ZrTiSe2Te2, 2D slab, both in-plane lattice constants changed by +1.5% / DFT-r2SCAN (remark: doubtful) / energy relative to the unstrained cell 4.182 meV/atom
KCrP2O7 [C2, no. 5] / DFT-PBEsol (remark: doubtful) / mean electron mass 2.38 electron masses
HgTi3 [Pm-3m, no. 221] / MACE-MPA-0 (machine-learned potential) (remark: without LO-TO splitting) / top optical phonon 167 cm⁻¹
SnC [P63mc, no. 186], +3% equibiaxial strain in (0001), other strain components zero / GLLB-SC / hole mass (harmonic mean over directions) 0.135 m_e
Cd2Zn4S3Te3 [Cm], +1% biaxial strain in the (001) plane / DFT-r2SCAN / energy relative to the unstrained cell 1.178 meV/atom / mean in-plane stress, positive in tension 0.747 GPa
orthorhombic tridymite (SiO2) [C2221, no. 20], +0.5% strain applied along the [100] axis / DFT-PBE / mean electron mass 0.56 electron masses [observed: SiO2 (amorphous): electron mass = 0.5 m_e (film, tunnelling effective mass, thermally grown thin oxide, Fowler-Nordheim tunnelling)]
In2GaAs3 [Imm2] / PBEsol+D3 / volume 26.3 Å³ per atom
Ba2AlTaO6 [P4/mmm, no. 123] / MACE-MPA-0 (machine-learned potential) / lowest optical phonon at the zone centre (negative if imaginary) 56.93 cm⁻¹